{"compound": "baddeleyite-type HfO2", "system": "Br-for-O substitution, charge -1, on the O site with 3 Hf at 2.04 to 2.14 Å, atom: Hf with 6 O at 2.12 to 2.32 Å and 1 Br at 2.49 Å, 2.5 Å from the defect", "method": "r²SCAN ΔSCF", "remark": "such values missed their lab check, which had only other elements; the frozen core may make Hf's shifts 10 to 20% too large", "binding-energy shift of the Hf 4f photoemission peak from its position in the defect-free material [eV]": -2.14, "initial-state Hf 4f binding-energy shift with respect to the pristine crystal [eV]": -1.09, "final-state term of the Hf 4f CLS (referenced to the defect-free bulk) [eV]": -1.05}
{"compound": "monoclinic HfO2(001) on amorphous SiO2", "system": "Hf atom (bonded to 6 O at 1.97 to 2.19 Å; 2.4 Å from the defect's centre; 1.2 Å into the monoclinic HfO2 from the interface) at an O vacancy (charge +2; 0.8 Å into the monoclinic HfO2 from the interface) in a stack", "method": "HSE06 ΔSCF", "remark": "atoms' shifts narrowly missed their lab check; one small model of the interface; the frozen core made Hf's shifts 21% too large in test molecules", "Hf 4f core-level shift (CLS) referenced to the mean binding energy within the m-HfO2 in the absence of the defect [eV]": 0.81}